Calculations on the (110) surface of Cs2MoTlF6 in Fm-3m (10.1 Å film) with DFT (PBE) yield a γ_surf of 0.21 J/m².